Calculated properties

Compound  Symmetry  System  Theory  Remark  Result
Si(110) with adsorbed H covering the rest of the surface  -  band of the Si-Cl stretch of Cl bonded to Si (mixed with the motion of the slab's own bonds; 3 modes per cell) at the reacting site after the step SiH2Cl2(g) → SiH2Cl* + Cl* (at two bonded surface atoms (bare Si and bare Si)), slab model with a cell area of 1.3 nm²  rev-vdW-DF2  not checked against measurements; the product may have lower forms  surface-normal component of the infrared intensity per cell 36 km/mol
Zr–O bond cleavage in the zirconium silicate cluster model Zr(OSiH3)2(OH)–OSiH3 by HF with H3O⁺ in aqueous solution  -  reactants plus 3 explicit H2O, preformed etchant complex conc. 1 M, incoming group attaches to the metal first  ωB97M-V/C-PCM//B3LYP-D4  this method missed its lab check; includes the metal's uptake of water; the metal may hold too few waters; forms with a further bridge, which can be much lower, were left out  reactant-complex free energy at 25 °C, referenced to the free reactants -76.8 kJ/mol; Gibbs free energy change at 25 °C from the separated reactants to transition state 1 (Zr-F bond-forming step) -56.3 kJ/mol; ΔG(INT1) at 25 °C relative to separated reactants (scissile bond intact, incoming non-water ligand coordinated to the metal) -58.6 kJ/mol; Gibbs free energy of TS2 (2 H transfers) relative to the separated reactants at 25 °C -49.6 kJ/mol; G(INT2) − G(separated reactants) at 25 °C (bond intact, new non-aqua ligand on the metal) -104.2 kJ/mol; free energy of intermediate 3 with respect to the isolated reactants at 25 °C (bond not yet cleaved, metal bearing a new group other than water) -96.7 kJ/mol
Ni2Al3  P-3m1, #164  vacancy-mediated cobalt diffusion, substitutional on the Ni site, paired with V_Ni  DFT-r2SCAN  this method missed its lab check  activation energy of diffusion at a fixed vacancy concentration 2.63 eV
ZnSe  F-43m, #216  tensile loading in the [111] direction, uniaxial stress state  RPBE  the same calculation in r2SCAN missed its lab check  ideal tensile strength (ITS, first local maximum in true stress) 6.75 GPa
Al2O3 on (0001)-oriented SiC (4H polytype)  -  O atom (bonded to 2 Al at 1.74 to 1.79 Å with an angle of 116°; 3.2 Å from the defect's centre; 3.1 Å into the amorphous Al2O3 from the interface at the Si face (0001) of 4H-SiC) at an O vacancy (charge 0; 2.9 Å into the amorphous Al2O3 from the interface at the Si face (0001) of 4H-SiC) in a stack  DFT-HSE06  one small model of the interface  IAO partial charge on O in the ground state -0.91 e
gas-phase ligand-exchange TS for Sn(CH3)3Cl + Al(CH3)3 → Sn(CH3)4 + Al(CH3)2Cl  -  via the spin-singlet route  ωB97X-D3(BJ)  -  r(Sn–Cl) for the bond being broken 2.67 Å; MBO(Sn–Cl) for the breaking bond 0.45; r(Al–C) for the bond being broken 2.05 Å; MBO(Al–C) for the breaking bond 0.75; r(Sn–C) for the bond being formed 2.68 Å; Mayer bond order (MBO) of the Sn–C bond being formed 0.34
bare TiN(100) surface  -  one impact of a neutral 25 eV H atom, normal impact, 0.1 Å off the highest Ti site, straight-line path 0.10 Å from an Ti 0.2 Å beneath the top and 0.10 Å from an N 2.2 Å beneath the top, slab temperature 0 K, depth zero at the host's top atom, positive beneath and negative above it  r2SCAN molecular dynamics  the pseudopotentials make the closest collision's repulsion too high; one trajectory, not a mean; leaves out the loss to the electrons, which may be larger  projectile kinetic energy at 0.1 fs 25.67 eV; projectile kinetic energy at 1 fs 26.40 eV; projectile kinetic energy at 1.9 fs 26.46 eV; projectile kinetic energy at 2.8 fs 17.33 eV; projectile kinetic energy at 3.5 fs 0.50 eV; projectile kinetic energy at 4.5 fs 21.37 eV
Σ3 (111)[1-10] symmetric tilt CSL boundary in CsCl-type RuAl with Al substituted by Cr  -  1 solute atom per 0.62 nm²  DFT-PBEsol  not checked against measurements  impurity segregation energy at the most favourable site with respect to a substitutional lattice site in bulk RuAl (negative = exothermic) 0.00 eV
heterostructure of GaSe-type monolayer GaTe on polar monolayer α-In2Se3  -  1×1 GaTe (GaSe type) cell on 1×1 polar-layer cell, polar layer strained to fit, P pointing away from GaTe, which is on the polar layer's sixfold side  rev-vdW-DF2  not checked against measurements; sensitive to the choice of valence shells  interlayer binding energy per unit area 18.75 meV/Å^2; d_int (distance between the layers' facing atomic planes) 3.010 Å
CH3I adsorbed on Si-terminated ZrSi2(021) (axes c < a < b)  -  -  optB88-vdW//rev-vdW-DF2  the same calculation in rev-vdW-DF2 missed its lab check  E_ads (negative if bound) -0.75 eV; E_form (ref. CH4(g), HI(g), H2(g)) -0.12 eV
amorphous Ga-Zn-O with Ga:Zn = 1:1  -  O atom (bonded to 1 Ga and 2 Zn; 2.54 Å from the defect) at interstitial H (charge -1; as H on metal; nearest metals Zn at 1.7 Å, Zn at 1.8 Å, Zn at 2.3 Å, Zn at 2.4 Å and Zn at 2.7 Å)  LAK on r2SCAN geometries  such values missed their lab check; a learned potential made the glass; usually not the lowest form at this charge; includes a lasting rearrangement of the glass  ¹⁷O C_Q -4.30 MHz
amorphous InGaZnO4 with 6.9 OH/nm²  -  band of the antisymmetric C-H stretch of CH3 bonded to C (mixed with the antisymmetric C-H stretch of CH2 bonded to C and Zn; 3 modes per cell) at the reacting site after the step O-H* + ZnEt2 → O-ZnEt* + C2H6, slab model with a cell area of 1.2 nm²  r2SCAN+rVV10  one small patch, and a learned potential made the glass; the product may have lower forms  average length of the stretching bonds 1.095 Å
SiHCl3 + GeH2 → GeH2ClSiHCl2 (insertion, gas phase)  -  -  r2SCAN-D4//ωB97X-D3(BJ)  -  enthalpy change from reactants to products at 298 K -159.1 kJ/mol
gas-phase dissociative electron attachment e⁻ + Mg(OiPr)2 → Mg(OiPr)⁻ + OiPr  -  -  ωB97M-V//ωB97X-D3(BJ)  not checked against measurements  thermodynamic threshold energy at 0 K 2.83 eV
PtSSe(Se-Pt-S)/ZrS2 in AbC BcA stacking, PtSSe on top and its atoms listed from the bottom  -  stacking listed bottom to top, anions in uppercase, layers strained to a common in-plane lattice constant  DFT (LDA)  not checked against measurements  calculated bandgap energy 0.40 eV
SiHCl3* → SiCl3* + H* on the Si-terminated tetragonal MoSi2(112) surface with 4.0 N(CH3)2/nm² preadsorbed  -  periodic surface cell of 1.24 square nanometres  optB88-vdW//rev-vdW-DF2  the same calculation in rev-vdW-DF2 missed its lab check on clean surfaces' barriers; the barrier may be too low, as DFT didn't follow the whole path  activation energy from the adsorbed reactant 0.95 eV; saddle-point energy with respect to the gaseous reactant 0.51 eV
Ge(100)-(2×1), with one H on each dimer atom  -  etch step (*Ge)GeF3 + F(g) → *Ge• + GeF4(g) (F• breaking the last Ge-Ge back bond; once the site has reacted with 2 HF), 1.28 nm² cell  r2SCAN+rVV10  its electronic state is in doubt  zero-point energy correction to the activation barrier, measured from the initial state of the path 0.00 eV; zero-point vibrational energy correction to the TS energy, with separated reactants as the zero of energy 0.05 eV
reaction Zr(CH3)2* → Zr(CH3)* + CH3* on Al-terminated D0₂₃-ZrAl3(110)  -  -  RPBE//rev-vdW-DF2  the saddle has no imaginary mode on a rigid slab  activation energy from the adsorbed reactant 0.80 eV
thermal ALD of W on W(110) from Cp2WH2, then O3  -  doses: 10 Pa for 2 s then 100 Pa for 10 s, with 5 s purges  a mean-field microkinetic model on r2SCAN+rVV10//rev-vdW-DF2 (worse than guessing on published processes)  this model missed its lab check; the growth of metal is probably false, as such processes give oxides; the precursor already loosens a ligand as it lands; the model has no sink for the precursor's carbon, so any that stays limits growth; saturation is unsure, as dense layers rebuild the surface; no growth of W, with solid WO3 favoured; that may be false, as this functional puts deposition too far uphill  net per-cycle W growth at 100 °C 0.00 atoms/nm²; net per-cycle W growth at 200 °C 0.00 atoms/nm²
the reaction SiHCl3* → SiHCl2* + Cl* on Si-terminated PtSi(011) (axes b < a < c) precovered with 6.3 Cl per nm²  -  1.58 nm² cell  r2SCAN+rVV10//rev-vdW-DF2  the same calculation in rev-vdW-DF2 missed its lab check on clean surfaces' barriers; the layer rearranges into a higher form than its reference, and a lower one may exist; the barrier may be too high, as the path starts above the reactants' lowest state; the surface itself rearranges  reverse barrier referenced to the products adsorbed separately 1.61 eV
AsH3 on GaN(0001) where each top Ga atom carries either OH (three in four) or H2O (one in four)  -  molecular adsorption, coverage 0.95 nm⁻²  r2SCAN+rVV10  not checked against measurements; the slab has an unscreened polarization field; the surface is metastable, as it has a lower form  adsorption energy E_ads (negative = exothermic) -0.22 eV
clean InN(10-10)  -  reaction AlCl3(g) → AlCl2* + Cl* (dissociative adsorption; AlCl2 goes to the N atom and Cl to the In atom) at two top atoms that face each other across a trough (bare In and bare N), 1.61 nm² cell  transition-state theory on RPBE//r2SCAN+rVV10  r2SCAN+rVV10 missed its lab check on barriers  log10 of the rate constant in s⁻¹ from the adsorbed state at 400 °C 8.9; log10 of the rate constant in s⁻¹ from the adsorbed state at 550 °C 9.5; log10 of the rate constant in s⁻¹ from the adsorbed state at 700 °C 9.9
Hf  P6_3/mmc, #194  substitutional S solute on the Hf site at the (0001) deformation fault (I2)  DFT-r2SCAN  the defect leaves one of the sites that were tried  nearest-neighbor distance of S on the site nearest the fault plane 2.49 Å; shortest bond length of S in the bulk-like region away from the fault 2.658 Å; relaxation volume far from the fault -7.0 Å³
Ni  Fm-3m  I trapped at a vacancy, ferromagnetic, I next to 12 Ni, including the vacancy's formation, I taken from HI with release of H2  RPBE  not checked against measurements  solution energy without ZPE correction 2.76 eV; E_sol (with ZPE) 2.78 eV